Calculated properties

Crystal & Symmetry & System & Functional & Remark & Result \\
\hline
Ga3AsTe3 & R3m, no. 160 & - & hybrid DFT (HSE06) & - & calculated minimum direct band gap 1.47 eV; bandgap calculated with spin–orbit coupling (SOC) 1.23 eV \\
AlGaSr2 & R3m, no. 160 & (0001) surface & DFT (r2SCAN) & - & surface energy σ 0.3 J/m² \\
In2CdGeP4 & I-42m, no. 121 & - & hybrid DFT (HSE06) & - & calculated minimum direct band gap 1.58 eV \\
Hf19C16As4 & P-3m1, no. 164 & - & r2SCAN+rVV10 & - & volumetric mass density 12.15 g/cm^3; ΔE vs. competing phases 39 meV atom⁻¹; E_coh per atom 7.81 eV/atom; density of states at the Fermi energy 0.20 per eV per atom \\
Ti4GeN2 & Cmcm & (130) surface & DFT (r2SCAN) & - & surface energy σ 1.6 J/m² \\
ZnCaO2 & R-3m, no. 166 & - & hybrid DFT (HSE06) & - & E_f -2.2 eV/atom \\
Hf3Zr9O23 & P1 & (010) surface & DFT (r2SCAN) & may be polar & surface energy σ 1.4 J/m² \\
BiNaTe2 & Fd-3m, no. 227 & - & DFT (r2SCAN) & - & E_f -0.6 eV/atom \\